Simulation summary

Formula	Space group	Method	Theoretical density [g/cm^3]	ΔE vs. competing phases [meV per atom]	Cohesive energy (E_coh) [eV per atom]	Density of states at the Fermi energy [per eV per atom]
NaCu5S3	P6322	r2SCAN	5.01	-15	3.71	0.06